Calculated properties

Calculations on a shorted MIM capacitor with a wurtzite Al0.67Sc0.33N(0001) dielectric and Nb(110) electrodes (8 cation planes thick, ordered alloy with zigzag chains of the rarer cation, bcc Nb strained to fit the film, abrupt single-domain model, at the interface that the polarization points toward) with r2SCAN+rVV10 (remark: not checked against measurements; the electrode is strained by up to 5.1%) yield an areal number density of film Sc to electrode Nb contacts of 13.3 per nm², a min. contact length (film Sc to electrode Nb) of 3.01 angstrom and a mean separation of film Sc and electrode Nb atoms in contact across the interface of 3.29 angstrom.
With r2SCAN+rVV10, we obtain for a short-circuited NbN(111)/Al0.67Sc0.33N(0001)/NbN(111) capacitor with a wurtzite film and Nb-terminated electrodes (8 cation monolayers, zigzag-chain minority-cation order, rs-NbN epitaxially strained to the film, abrupt interfaces, single-domain state, values for the interface that P points toward) (remark: not checked against measurements; the electrode is strained by up to 5.0%) an areal number density of film Sc to electrode Nb contacts of 10.9 per nm², a min. contact length (film Sc to electrode Nb) of 3.04 angstrom and a mean separation of film Sc and electrode Nb atoms in contact across the interface of 3.10 angstrom.